Calculated properties

DFT-r2SCAN run on S substituting for Sc at the Al3Sc(111)/N-terminated TiN(111) coincidence interface, one solute per 0.87 nm² of interface, lattice-matched at 1:4 surface cells with a 0° twist, mismatch strain of -3.4% and -3.4% taken up by TiN (remark: this method missed its lab check; an idealized interface, with no sites tried inside the TiN; the conductor would break within itself first) finished: Rice-Wang change in the work of separation per solute atom (negative if embrittling) (solute on the Al3Sc fracture surface) = -1.17 eV, change in the work of separation per area (solute on the Al3Sc fracture surface) = -0.22 J/m²
DFT-HSE06 run on wurtzite Al0.75Sc0.25N with Zn on 8.33% of the cation sites and Si on 8.33% of the cation sites, stress-free, one quasi-random Al28Sc12Si4Zn4N48 cell (remark: this method missed its lab check) finished: computed band gap (counting any defect levels) = 3.84 eV
DFT-r2SCAN run on low-density a-InGaZnO4 model with ρ = 5.53 g·cm⁻³, O atom (bonded to 4 In; 3.64 Å from the defect) at interstitial H (charge +1; as a hydroxyl; nearest metals Ga at 2.4 Å, Ga at 2.5 Å, In at 2.7 Å, Ga at 2.8 Å and In at 3.5 Å) (remark: not checked against measurements; a learned potential made the glass; without the cell's charged background, about 0.2 eV higher per unit of positive charge; with the core hole its sign may differ) finished: initial-state O 1s binding-energy shift (relative to its element's mean in the defect-free film) = 0.16 eV, initial-state O 1s binding-energy shift (relative to the same atom without the defect) = 0.10 eV
ωB97X-D3(BJ) run on gaseous Rh(CO)(PH3), name: carbonyl(phosphine)rhodium finished: Rh-C distance = 1.909 Å, Rh-P distance = 2.311 Å, C-Rh-P angle = 178 degrees